Calculated properties

Formula & Space group & Case & Functional & Result & expt. \\
\hline
V$_{2}$B$_{3}$ & Cmcm, #63 & ε_[100] = +3%, uniaxial & HSE06 & electronic DOS in a window of about ±0.2 eV centered on the Fermi energy 0.308 states/eV per atom; strain energy per atom 11.30 meV atom⁻¹; uniaxial stress (+ tensile, − compressive) 14.57 GPa & - \\
Ga$_{2}$S$_{3}$ & R$\bar{3}$c, #167 & - & r2SCAN & crystal density 4.303 g/cc; average nearest-neighbor distance 2.390 Å; a-axis lattice constant 6.147 Å; c lattice constant 16.67 Å; average S-site bond length (4 nearest neighbors) 2.467 Å & Ga2S3 (monoclinic, Cc): density 3.7 g/cm³ (298 K) \\
CaGe$_{2}$As$_{2}$ & C2/m, #12 & - & LDA & average volume per atom 21.3 Å³/atom & - \\
Al$_{5}$As$_{2}$Sb$_{3}$ & I$\bar{4}$m2, #119 & (001) plane strained biaxially by -1% & PET-OMAD-S+D3(BJ) (machine-learned potential) & average κ$_{L}$ at 300 K 24.00 W/m·K; basal-plane (⊥ c) lattice thermal conductivity at T = 300 K 27.02 W/m·K; isotropic average of the lattice thermal conductivity tensor at 300 K in the absence of isotopic disorder 24.30 W/m·K & - \\